Compound; Symmetry; Case; Functional; Remark; Result; lab value
LaYSi2O7; C2, monoclinic; -; DFT-PBE; -; bulk modulus B 124 GPa; -
Zr2PbBaO6; Amm2, orthorhombic; under 3 GPa pressure; SCAN; -; hole effective mass (harmonic mean over directions) 1.632 m_0; -
MoTiTe4; P2/m, monoclinic; -; rev-vdW-DF2; -; N(E) within ~0.2 eV of EF 0.764 states/eV per atom; -
PbGeCS; P3m1, trigonal; -; PBE+D3; doubtful; N(E) within ~0.2 eV of EF 0.057 states/eV per atom; -
Sr2TiTaO6; P4/mmm; -; DFT-r2SCAN; -; formation energy -3.37 eV/atom; -
Zn2CdMnO4; P3m1, trigonal; same cell size and shape as MgCdZn2O4; DFT-PBE; -; "average nearest-neighbor distance 2.017 Å; average distance from the Mn site to its 4 nearest neighbors 2.026 Å"; -
Zn2SnMgO4; C2/m, monoclinic; -; SevenNet-l3i5 (machine-learned potential); -; formation energy -1.45 eV/atom; -
Ru2SrBaO6; Fm-3m, cubic; -1.5% (111) biaxial strain; DFT (LDA); -; "N(E) within ~0.2 eV of EF 0.797 states/eV per atom; spin polarisation near the Fermi level 6.66 %; maximum local spin moment 0.640 Bohr magnetons"; -
rutile GeO2; P42/mnm; +1.6% biaxial strain in the (001) plane, other dimensions held; DFT (LDA); -; "average nearest-neighbor distance 1.875 Å; minimum first-shell coordination distance d_min of Ge 1.875 Å; longest Ge bond length in the first coordination shell 1.929 Å"; -
Cs2PbSnCl6; P4/mmm; -; DFT-PBE; -; electron band mass 0.25 m_0; -
WReS2Se2; P3m1, trigonal; under 6 GPa pressure; PBE+D3(BJ); -; cell volume per atom 16.9 Å^3/atom; -
LaB6 (lanthanum hexaboride); Pm-3m, cubic; -; DFT-PBEsol; -; formation energy -0.56 eV/atom; formation enthalpy = -400 kJ/mol, or -0.592 eV/atom (cubic hexaboride)
TiNbSnSrO6; F-43m, cubic; under 7.5 GPa pressure; DFT-PBE; -; calculated band gap Eg 0.00 eV; -
TiZrSi4; F222, orthorhombic; (001) in-plane biaxial strain of +2.4%, no out-of-plane cell relaxation; DFT (LDA); doubtful; elastic strain energy 17.73 meV atom⁻¹; -
IrO2; Pa-3; +2% biaxial strain in the (111) plane, other dimensions held; r2SCAN+D3(BJ)-ATM+SOC; doubtful; N(E) within ~0.4 eV of EF 0.595 states/eV per atom; -
Li3NaH4; Pmmm, orthorhombic; -1.5% (100) biaxial strain; HSE06@PBE; -; calculated band gap Eg 4.46 eV; -